[r²SCAN+rVV10] BeSb2F12 in P1: energy of formation = -2.66 eV/atom
[r²SCAN] RaSrN4 in C2: energy of formation = -0.56 eV/atom
[r²SCAN] Cd2RhO4 in Pbam: energy of formation = -1.09 eV/atom
[r²SCAN] CaCo4Ge6 in I-42m: energy of formation = -0.23 eV/atom
[r²SCAN] Mg2Co5GaSi2 in P4/mbm: energy of formation = -0.17 eV/atom
[r²SCAN] ScHfCoZn in P4mm: energy of formation = -0.35 eV/atom
[r²SCAN] CoRh5Ir2 in I4/mmm: energy of formation = 0.01 eV/atom
[r²SCAN] Ba3Pd4Ge2 in C2/m: energy of formation = -0.67 eV/atom
[r²SCAN] Eu2TlIn3 in P3m1: energy of formation = -0.59 eV/atom
[r²SCAN] TmCoC2 in Amm2: energy of formation = -0.43 eV/atom
[r²SCAN] Sr8NiMn2N8 in C2/m: energy of formation = -0.84 eV/atom
[r²SCAN+rVV10] LaYBiAs in R3m: energy of formation = -1.49 eV/atom